DFT results

When the (Li$_{Ga}$–Sc$_{Ga}$) defect complex in wurtzite gallium(III) nitride (net magnetization 2 μB (q = 0), 1 μB (q = -1)) is calculated with HISS (remark: the spin is unsure; such values missed their lab check), the emission width at 0 K (electron capture at charge 0) is 0.48 eV. When the Sb$_{Y}$ defect in cubic yttrium(III) oxide in #206 (on Y bonded to 6 O at 2.28 Å on average, magnetization 1 μB per cell at charge +1 and 0 μB per cell at charge 0) is calculated with DFT (r2SCAN) (remark: one charge is never the lowest (negative U); such values missed their lab check), the emission width at 0 K (electron capture at charge +1) is 0.54 eV. We ran hybrid DFT (HSE06) on the Mo$_{i}$ defect in sapphire (aluminium oxide) (net magnetization 1 μB (q = +5), 2 μB (q = +4)) (remark: the same atoms are lower as another defect; an unsure charge correction; such values missed their lab check) and found that its emission width at 0 K (electron capture at charge +5) is 0.74 eV. We ran DFT (r2SCAN) on the V$_{Ga}$ defect in cubic gallium antimonide (net magnetization 1 μB (q = -2), 0 μB (q = -3)) (remark: depends on the cell's size; such values missed their lab check) and found that its emission width at 0 K (hole capture at charge -3) is 0.04 eV. When Si on Hf's site next to W on Hf's site in monoclinic HfO2 in P21/c (net spin 1 μB at charge +1 and 2 μB at charge 0, in a metastable form at charge +1) is calculated with HISS (remark: such values missed their lab check), the emission width at 0 K (electron capture at charge +1) is 0.57 eV. We ran hybrid DFT (HSE06) on the Ti$_{Hf}$ defect in HZO in #7 (net magnetization 1 μB (q = -1), 2 μB (q = -2)) (remark: the host also self-traps holes; such values missed their lab check) and found that its emission width at 0 K (hole capture at charge -2) is 0.57 eV. When the (Zn$_{Al}$–V$_{Al}$) defect complex in 2H-aluminum nitride (total magnetic moment 2 μB for q = -2 and 1 μB for q = -3, metastable configuration at q = -3) is calculated with DFT (r2SCAN) (remark: the pair isn't bound at some charges; such values missed their lab check), the emission width at 0 K (electron capture at charge -2) is 0.51 eV and the emission width at 0 K (hole capture at charge -3) is 0.43 eV. We ran hybrid DFT (HSE06) on Mg on Si's site next to interstitial C in 4H-SiC in P63mc (on the quasi-cubic site of Si, net spin 1 μB at charge +1 and 0 μB at charge 0, in a metastable form at charge +1) (remark: such values missed their lab check) and found that its emission width at 0 K (electron capture at charge +1) is 0.40 eV. When Nb on C's site in C in Fd-3m (net spin 1 μB at charge 0 and 2 μB at charge -1) is calculated with DFT (r2SCAN) (remark: such values missed their lab check), the emission width at 0 K (electron capture at charge 0) is 0.15 eV and the emission width at 0 K (hole capture at charge -1) is 0.13 eV. When the (Mg$_{Si}$–H$_{i}$) defect complex in beta-silicon nitride (total magnetic moment 1 μB for q = 0 and 0 μB for q = -1, metastable configuration at q = -1) is calculated with DD-r2SCAN (remark: such values missed their lab check), the emission width at 0 K (electron capture at charge 0) is 0.70 eV. We ran HISS on the Pt$_{Zr}$ defect in baddeleyite (zirconium oxide) (total magnetic moment 1 μB for q = -1 and 0 μB for q = -2, metastable configuration at q = -1) (remark: one charge is never the lowest (negative U); the host also self-traps holes; such values missed their lab check) and found that its emission width at 0 K (hole capture at charge -2) is 0.49 eV. We ran DD-r2SCAN on the Rh$_{Ga}$ defect in β-gallia (on Ga bonded to 6 O at 2.00 Å on average, magnetization 2 μB per cell at charge +2 and 1 μB per cell at charge +1) (remark: such values missed their lab check) and found that its emission width at 0 K (electron capture at charge +2) is 0.50 eV.